First-principles data

CaLaMn2O6 in Fm-3m was studied in MACE-MPA-0 (machine-learned potential) (remark: without LO-TO splitting), where its highest Γ-point phonon frequency equals 488 cm-1.